First-principles data

* WF<sub>6</sub> + 3/2 (CH<sub>3</sub>)<sub>3</sub>CNH<sub>2</sub> → W + 9/8 CH<sub>3</sub>C(CH<sub>2</sub>)CH<sub>3</sub> + 3/2 HCN + 6 HF (W solid, all other species in the gas phase): CCSD(T) with measured sublimation enthalpies ΔH(298 K) of reaction 5.52 eV
* dissociation of Ni(cyclo[CCHCHCHCH])* into Ni* and cyclo[CCHCHCHCH]* on the Al-terminated Ni<sub>2</sub>Al<sub>3</sub>(10-11) surface: optB88-vdW//rev-vdW-DF2 (remark: the same calculation in rev-vdW-DF2 missed its lab check; the saddle is mainly another motion than the bond's breaking) activation energy from the adsorbed reactant 1.39 eV
* zircon-type HfSiO<sub>4</sub>, H<sub>i</sub>–F<sub>O</sub> pair, charge +1, spin 1/2, about C1 symmetry, nucleus: O with 1 Si at 1.64 Å, 1 H at 1.82 Å and 2 Hf at 2.14 to 2.29 Å, 1.82 Å from the atom with the most spin: hybrid DFT (HSE06) (remark: this charge is never the stable one) isotropic part of the ¹⁷O hyperfine tensor -58.1 MHz, ¹⁷O anisotropic HFCC A<sub>aniso</sub> (A∥ = A<sub>iso</sub> + 2A_aniso) -20.7 MHz, oxygen-17 quadrupole coupling constant (QCC) -2.44 MHz, EFG asymmetry parameter η 0.11, atomic spin population (Voronoi partitioning) 0.118 electrons, s-projected spin magnetization within the atom's PAW sphere 0.007 electrons
* pristine AlN(10-10), Si atom (bonded to 3 H and N) of intact adsorbed SiH3(NiPr2), surface concentration Γ = 1.08 nm⁻²: PBEsol ΔSCF on r2SCAN+rVV10 geometries (remark: its lab check passed, but had no case like this; at best metastable, as a reacted form is lower) E<sub>B</sub>(Si 2p3/2) (adsorbate-free surface E<sub>vac</sub> = 0, calibrated to one experimental line) 106.76 eV
* N in place of O at the head-to-tail 90° domain wall on (101) in tetragonal PbTiO3, charge -1, defect at (0, 0.5, 0.5) of the non-polar parent's cell, one defect per 89 Å² of wall: HSE06 on r2SCAN+rVV10 geometries (remark: not checked against measurements; the periodic cell distorts the wall's potential step; uncorrected for its images' field, which can attract the wall) E<sub>b</sub> to the domain wall (positive if attractive) 0.120 eV, absolute domain-to-domain energy difference of the defect 0.036 eV
* clean Ge(001)-2x1, neutral Al atom on Ge's site, slab model with a 1.28 nm² lateral cell: HSE06-D3(BJ)//r2SCAN+rVV10 (remark: r2SCAN+rVV10 missed its lab check) second-layer (first subsurface layer) segregation energy, referenced to the ninth layer, negative if favourable -0.03 eV
* amorphous In-Ga-Zn oxide (In:Ga:Zn = 1:2:1), Zn atom (neighbours O at 1.94, 1.95, 1.96 and 2.06 Å; nearest metal Ga at 2.98 Å), defect-free, quenched sample 7: LAK ΔSCF on r2SCAN geometries (remark: not checked against measurements; a learned potential made the glass) Zn 2p chemical shift in binding energy, referenced to the average of all Zn sites in the defect-free film -0.12 eV
* amorphous SiO<sub>2</sub> with 1.4 × 10¹⁴ free OH groups/cm², etch step (*O)SiF3 + HF(g) + HF(g) → *OH + HF(g) + SiF4(g) (HF breaking the last Si-O back bond, with a second HF as the proton's relay; once the site has reacted with 2 HF), reacting Si initially has nearest neighbors F at 1.56, 1.57 and 1.58 Å and O at 1.59 Å and loses its bond to the one at 1.59 Å, 1.45 nm² cell: HSE06-D3(BJ)//r2SCAN+rVV10 with a CCSD(T) cluster correction (remark: not checked against measurements; one patch of a glass that a learned potential made; one site of one small amorphous model; the surface is metastable, as it has a lower form) simultaneous adsorption energy of both reactant molecules (below zero when bound) -1.08 eV, reaction energy from separated reactants to separated products 0.10 eV, ΔE<sub>rxn</sub> from isolated reactants to adsorbed products (before desorption) -0.75 eV, product desorption energy (total for both gas molecules) 0.85 eV
* Ru (P6<sub>3</sub>/mmc, No. 194), substitutional-interstitial Si-H pair (Si on the Ru site), 3.55 Å pair in a 96-site cell, 2 host atoms common to both first shells, H–Ru coordination number 6: RPBE on rescaled r2SCAN geometries (remark: not checked against measurements) pair binding energy (positive when binding is favorable) 0.013 eV
* one N atom on suspended graphene containing a double vacancy with its 4 rim C atoms replaced by O: r2SCAN+rVV10 (remark: r2SCAN+rVV10 missed the one such barrier measured; bonds of the sheet break open) energy barrier from its landing spot through the sheet to the opposite side 2.03 eV, E<sub>TS</sub> for permeation (relative to the free atom) -0.11 eV, energy relative to ½ N<sub>2</sub> at the transition state for passing through 4.66 eV, energy at the transition state for passing through, with respect to adsorption on the pristine sheet 0.34 eV
* alpha-AlF<sub>3</sub>, Ca<sub>Al</sub> defect, using elemental reference phases for the atomic chemical potentials: r2SCAN with HSE06 band edges (remark: not converged with the cell's size; not checked against measurements) formation energy (E<sub>F</sub> = E<sub>g</sub>/2) 2.00 eV, thermodynamically stable charge state at E<sub>F</sub> = E<sub>VBM</sub> + E<sub>g</sub>/2 -1 e
* single gas-phase pair of neutral Lu and Hg atoms, pair energy minus the sum of the isolated-atom energies, lowest state found: scalar-relativistic ωB97M-V (remark: not checked against measurements) energy relative to the separated atoms at R = 0.45 Å 7532.9 eV, energy relative to the separated atoms at R = 0.5 Å 5302.9 eV, energy relative to the separated atoms at R = 0.6 Å 2688.8 eV, energy relative to the separated atoms at R = 0.7 Å 1475.0 eV, energy relative to the separated atoms at R = 0.8 Å 846.6 eV, energy relative to the separated atoms at R = 0.9 Å 502.5 eV
* metal–ferroelectric–metal stack (P4mm KNbO<sub>3</sub> (001) film, IrAl (001) electrodes with Ir termination, short-circuited), 16 cation planes thick, ending in NbO2 below and KO above, CsCl-type IrAl strained to fit the film, abrupt single-domain model, polarized toward the top interface, reached by spontaneous reversal from the opposite polarity, planes counted from the interface that the polarization points away from: r2SCAN+rVV10 (remark: not checked against measurements; the electrode is strained by up to 6.1%) average atoms-in-molecules (AIM) charge per cation in cation layer 13 2.85 e, average atoms-in-molecules (AIM) charge per cation in cation layer 14 0.83 e, average atoms-in-molecules (AIM) charge per cation in cation layer 15 2.79 e, average atoms-in-molecules (AIM) charge per cation in cation layer 16 0.78 e
* reaction Al(CH3)3* → Al(CH3)2* + CH3* on Rh(211) precovered with 1.7 hfac per nm², 1.78 nm² cell, hfac: hexafluoroacetylacetonate: optB88-vdW//rev-vdW-DF2 (remark: the same calculation in rev-vdW-DF2 missed its lab check on clean surfaces' barriers; the layer has a lower arrangement that the search missed; the layer rearranges into a higher form than its reference, and a lower one may exist; the search may have missed a lower arrangement of the layer) E<sub>TS</sub> relative to the gas-phase reactant -1.76 eV
* a bilayer of HfSSe (Se-Hf-S from the bottom) on HfSe2 midway between AbC AcB and AbC BaC stacking, sites lettered from the bottom, anions in capitals, strained to a common lattice: rev-vdW-DF2 (remark: not checked against measurements; sensitive to the choice of valence shells) relative stacking energy (AbC AcB set to zero) 14.41 meV per unit cell, vertical separation between the closest atomic planes of neighboring layers 3.200 angstrom
* TiSi<sub>2</sub>O<sub>6</sub> (amorphous), one Kr atom, min.-energy site, 1 cell, d(center–nearest atom) = 3.24 Å in pristine glass, min. contact d(Kr···O) = 3.35 Å: r2SCAN+rVV10 (remark: not checked against measurements; a learned potential made the glass; bonds of the glass change) solution energy E<sub>sol</sub> (gas-phase reference, negative = bound) -0.33 eV, zero-point energy correction to the solution energy 0.01 eV
* Nb on W's site beside P on S's site in free-standing monolayer 2H-WS2: hybrid DFT (HSE06) (remark: depends on the cell's size; such values missed their lab check) donor level (0/+) above E<sub>v</sub> -0.21 eV, donor level (0/+) below E<sub>c</sub> 2.58 eV, absolute (+1/0) transition level (vacuum level = 0) -6.33 eV
* tetragonal SrTiO<sub>3</sub>, H<sub>i</sub>–V<sub>Sr</sub> pair, charge state -1, Cs symmetry: HSE06 at r2SCAN's lattice (remark: the perfect host has unstable modes in r2SCAN) hydrogen–oxygen bond distance in the defect center 0.964 angstrom, H...O separation between the hydrogen of the defect and the closest acceptor it points towards 2.544 angstrom
* bare amorphous InGaZnO4, Co atom (bonded to 5 C and Co; one of 2 alike) of intact adsorbed dicobalt hexacarbonyl tert-butylacetylene, coverage 0.86 per nm²: r2SCAN ΔSCF on r2SCAN+rVV10 geometries (remark: not checked against measurements; one small patch, and a learned potential made the glass; less sure for a transition metal in a compound) core-level Co 2p3/2 binding-energy shift (relative to Co bonded to 5 C and Co in gaseous CCTBA) -0.10 eV
* trisilylamine adsorbed on fluorinated rutile SnO2(110), with 4.7 terminal F and 4.7 bridging F per nm², coverage 0.78 per nm², intact: r2SCAN+rVV10 (remark: not checked against measurements; the gap nearly closes, so it's sensitive to the cell and method; depends on the slab's thickness; at best metastable, as a reacted form is lower in r2SCAN+rVV10) adsorption energy E<sub>ads</sub> (negative = exothermic) -0.62 eV
* elementary step RuH<sub>2</sub>(PF<sub>3</sub>)* → RuH(PF<sub>3</sub>)* + H* at the Al/Ru-terminated (110) surface of RuAl: harmonic transition-state theory on r2SCAN+rVV10//rev-vdW-DF2 (remark: the same calculation in rev-vdW-DF2 missed its lab check on barriers; a ligand is bound by another atom than usual; the energy of spin polarization is rev-vdW-DF2's; the slab's lower magnetic state isn't used) log10 of the forward rate constant in s⁻¹ at 200 °C 12.2, log10 of the forward rate constant in s⁻¹ at 300 °C 12.4, log10 of the forward rate constant in s⁻¹ at 400 °C 12.6, log10 of the reverse rate constant in s⁻¹ at 300 °C, per site at unit coverages 8.6
* tetragonal (P42/nmc) HfO2 with Sc on 6.25% of the cation sites and V on 6.25% of the cation sites, stress-free, one quasi-random Hf28Sc2V2O64 cell: r2SCAN+rVV10 (remark: the tetragonal cell is distorted, and is tetragonal only on average) mean Sc charge state from Bader partitioning, positive for electron loss 2.14 e, mean Hf charge state from Bader partitioning, positive for electron loss 2.74 e, mean V charge state from Bader partitioning, positive for electron loss 2.32 e, mean O charge state from Bader partitioning, positive for electron loss -1.34 e
* GaAlAs2 (P-4m2) with Be on 3.12% of the Ga sites (3.4×10²⁰ cm⁻³), ordered alloy, periodic array of neutral dopants, at the undoped r2SCAN lattice, no spin-orbit coupling: TASK on r2SCAN geometries (remark: not checked against measurements) VBM position above E<sub>F</sub> 0.122 eV, ε<sub>c</sub> − ε<sub>F</sub> 2.119 eV
* solution-phase reaction H3PO4 + AlCl2(PH2)(H2O) → P(O)(OH)2(OAlCl2(H2O)) + PH3 (solvent: water), undissociated molecules at 1 mol/L in pure water, no explicit solvent: DLPNO-CCSD(T)/CBS//B3LYP-D4 plus ωB97M-V/SMD solvation (remark: checked against only a few measurements) G(products) − G(reactants) at 25 °C -120.3 kJ/mol
* TiAl3 (I4/mmm), Br trapped at a vacancy of Al, the lowest of the inequivalent Al sites, Br next to 4 Ti and 8 Al, including the vacancy's formation, Br taken from Br2 gas, removed Al referred to the pure element: r2SCAN+rVV10 on rescaled r2SCAN geometries (remark: not checked against measurements) solution energy without ZPE correction 1.77 eV, dissolution energy with r2SCAN zero-point correction 1.79 eV
* In-Ga-Zn oxide (amorphous, 3:1:1 metal atomic ratio), In atom (neighbours O at 2.08, 2.15, 2.16, 2.23 and 2.30 Å; H at 1.97 Å; nearest metal Ga at 3.06 Å; 1.97 Å from the defect) at an O vacancy holding one H (charge +1; as H on metal; the missing O was bonded to 3 In; nearest metals In at 2.0 Å, In at 2.1 Å, In at 2.3 Å, Zn at 2.8 Å and Ga at 3.3 Å): HSE06 ΔSCF on r2SCAN geometries (remark: not checked against measurements; a learned potential made the glass; includes a lasting rearrangement of the glass; without the cell's charged background, about 0.2 eV higher per unit of positive charge) In 3d chemical shift in binding energy, referenced to the average of all In sites in the defect-free film -0.05 eV
* PtAl<sub>2</sub> (Fm-3m, No. 225), V_Pt–I complex, vacancy creation plus I insertion beside 8 Al, HI dissociating to supply I and give off H<sub>2</sub>, removed Pt at the pure element's chemical potential: DFT (r2SCAN) (remark: not checked against measurements) solution energy without ZPE correction 3.50 eV, heat of solution with zero-point correction 3.51 eV
* wurtzite GaN (P6<sub>3</sub>mc, No. 186), F<sub>N</sub>–Be<sub>Ga</sub> pair, M<sub>tot</sub> = 1 μ_B at q = 0, M<sub>tot</sub> = 0 μ_B at q = -1: HISS (remark: one charge is never the lowest (negative U); from an extrapolated curve; such barriers missed their lab check, and real ones can be far lower) ΔE<sub>b</sub> for hole capture, q = -1 (classical, from potential energy curves along the configuration coordinate) 1.03 eV
* GaP (F-43m, No. 216), cleavage fracture on (111) planes, cleaved between atomic layers 2.36 Å apart, one surface Ga-terminated and the other P-terminated: r2SCAN+rVV10 on r2SCAN geometries (remark: not checked against measurements) peak cohesive stress in unrelaxed cleavage, approximated by the stress at r2SCAN's peak-stress opening 21.5 GPa
* surface step Si(CH<sub>3</sub>)<sub>3</sub>(N(C(CH<sub>3</sub>)(NCH<sub>3</sub>))(CH<sub>3</sub>))* → Si(CH<sub>3</sub>)<sub>3</sub>* + Me-amd* on Ni(111), Me-amd: N,N'-dimethylacetamidinate: harmonic transition-state theory on optB88-vdW//rev-vdW-DF2 (remark: the same calculation in rev-vdW-DF2 missed its lab check on barriers) log10 of the forward rate constant in s⁻¹ at 200 °C 2.9, log10 of the forward rate constant in s⁻¹ at 300 °C 4.7, log10 of the forward rate constant in s⁻¹ at 400 °C 6.0, log10 of the reverse rate constant in s⁻¹ at 300 °C, per site at unit coverages -2.6, reactive sticking coefficient at 300 °C (log10) -3.5
* reaction AlH(CH3)2* → Al(CH3)2* + H* on Al-terminated θ-CuAl2(001) precovered with 1.1 iPr-amd per nm², 1.83 nm² cell, iPr-amd: N,N'-diisopropylacetamidinate: rev-vdW-DF2 (remark: this method missed its lab check on clean surfaces' barriers) activation energy from the adsorbed reactant 0.48 eV, activation barrier for the back reaction starting from separately adsorbed products 0.15 eV, E<sub>TS</sub> relative to the gas-phase reactant -1.07 eV
* clean C54-TiSi<sub>2</sub>(001), N atom (bonded to 2 C and Si) of intact adsorbed SiH3(NiPr2), surface concentration Γ = 0.64 nm⁻²: PBEsol ΔSCF on r2SCAN+rVV10 geometries (remark: not checked against measurements; the thin slab distorts; the surface is metastable, as it has a lower form; a bond of the surface opens) ΔBE(N 1s) vs. N bonded to 2 C and Si in SiH<sub>3</sub>(NiPr<sub>2</sub>)(g) (adsorbate-free surface work function added) -1.82 eV